Computed values

Boltzmann equation in r2SCAN+U run on NbV3O8 (Cm) finished: coherence fraction κ_C/κ_L at 300 K (r2SCAN+U, BTE) = 6.26 %, mean phonon Γ/ω at 300 K (r2SCAN+U BTE) = 2.12 %